O at the Σ11 (332)[1-10] symmetric tilt grain boundary in bcc Mo (1.07 solute atoms per nm²) was studied in RPBE (remark: the same calculation in r2SCAN missed its lab check), where its energy change on moving the solute from its most stable bulk Mo site to the most stable segregation site (negative if bound) equals -2.38 eV.